According to PET-OMAD-S (machine-learned potential), the (100) facet of orthorhombic ordered Ta0.5Nb0.5N [Imm2] (4.4 Å thick film) has a surface energy σ of 2.97 J m⁻².

At the DFT (PBE) level, tetragonal IrCuAl4 [I422] shows a N(E) within ~0.4 eV of E_F of 0.420 states/eV per atom.

According to PBE+D3(BJ), a sheet of monoclinic ordered W0.5Mo0.5S2 [C2/m] (layer count 2) has an ionisation energy of 5.34 eV.

At the r2SCAN+D3(BJ) level, monoclinic ordered In0.25Ga0.75Se [P21/m] shows an E_f of -0.66 eV per atom.

At the DFT-LDA level, rhombohedral V3BiSb [R-3m] shows a N(E) within ~0.4 eV of E_F of 0.903 states/eV per atom.

At the PET-MAD-S 1.6 (machine-learned potential) level, rhombohedral Ag2Cu2Al [R3m] shows a K_0 of 106 GPa.

At the PET-OMAD-S (machine-learned potential) level, the neutral V_Al defect in fluorite-type Al2Cu (copper-rich, 48 atoms/cell) shows an E_form of 1.87 eV.

At the PBE+D3 level, cubic CaMgRb2F6 [Fm-3m] shows an average electron effective mass of 0.49 mₑ.

According to DFT (r2SCAN), the neutral As_i defect in NaCl-type scandium monoarsenide (arsenic-rich, 32 atoms/cell) (remark: doubtful: it includes the strain energy of another functional's geometry) has an E_form of 5.16 eV.

According to SevenNet-l3i5 (machine-learned potential), the neutral V_K defect in tetragonal potassium metaniobate (30-atom supercell, referenced to the pure elements) has an E_form of 4.05 eV.

According to PET-OMat-S (machine-learned potential), the (001) facet of tetragonal zinc monosulfide [P42/mnm] (15.2 Å thick film) has a surface energy σ of 0.44 J m⁻².

According to DFT (PBEsol), the neutral V_O defect in monoclinic K2CaC2O6 [C2/m] (33-atom supercell, referenced to the pure elements) (remark: doubtful: it relaxed to a cell whose proportions differ from the given one's by over 8%) has an E_form of 4.94 eV.